In experiments on GaSe (R3m), the highest zone-centre phonon is 307.4 cm⁻¹ (γ, single crystal, 298 K, A1 mode, Raman scattering). Calculations on gamma-GaSe (space group R3m, no. 160) with rVV10 (remark: without LO-TO splitting) yield a top optical phonon of 287 cm-1. Calculations on rhombohedral ordered Ga0.75Al0.25N (space group R3m, no. 160) with GFN1-xTB (tight binding) (remark: without LO-TO splitting) yield a top optical phonon of 526 cm-1.